Calculated properties

Q: What does PET-OMat-S (machine-learned potential) give for Co4Ag3 [#139]?
A: The shear modulus (Hill average) is 39.00 GPa, the Young's modulus (Hill average) is 105.6 GPa, the elastic constant C11 is 174.5 GPa, the elastic constant C12 is 73.16 GPa, the elastic constant C13 is 112.6 GPa and the elastic constant C33 is 141.1 GPa.

Task: estimate the MACE-MPA-0 (machine-learned potential) result for Mg2Zn3SSe4 [#160].
Answer: shear modulus (Hill average) 21.82 GPa, Young's modulus (Hill average) 57.63 GPa, elastic constant C11 89.74 GPa, elastic constant C12 39.51 GPa, elastic constant C13 31.69 GPa and elastic constant C33 96.81 GPa